Computed values

Crystal & System & Theory & Remark & Vertical IP [eV] & Adiabatic ionisation potential (AIP) [eV] \\
\hline
gaseous GeMe3Et & name: ethyltrimethylgermane & PBE0-D3(BJ)//ωB97X-D3(BJ) & not checked against measurements & 9.39 & 8.36 \\